Crystal; System; Theory; Remark; Initial-state gallium 1s core-electron binding energy minus its mean value in the film without defects [eV]; Ga 1s BE shift (initial state only, same atom, defective minus pristine) [eV]
low-density non-crystalline InGaZnO₄ (mass density 5.24 g/cm³); "Ga atom (bonded to 4 O; to 5 O without the defect; 2.27 Å from the defect) at an O vacancy holding one H (charge -1; as H on metal; the missing O was bonded to 1 In, 2 Ga and 1 Zn; nearest metals Zn at 1.6 Å, In at 2.0 Å, Ga at 2.3 Å, In at 3.2 Å and Ga at 3.4 Å)"; r²SCAN; "not checked against measurements; a learned potential made the glass; it may ionize in a larger cell; metals trap two of the electrons, and in HSE06 such forms are almost never as stable as charge +1; without the cell's charged background, about 0.2 eV higher per unit of positive charge; with the core hole its sign may differ"; -0.10; 0.47
In-Ga-Zn oxide (amorphous, 1:1:4 metal atomic ratio); "Ga atom (bonded to 4 O; 3.11 Å from the defect) at interstitial H (charge -1; as H on metal; nearest metals Ga at 1.5 Å, Ga at 2.3 Å, Zn at 2.5 Å, Zn at 3.0 Å and Ga at 3.1 Å)"; r²SCAN; "not checked against measurements; a learned potential made the glass; usually not the lowest form at this charge; without the cell's charged background, about 0.2 eV higher per unit of positive charge; with the core hole its sign may differ"; -0.24; 0.03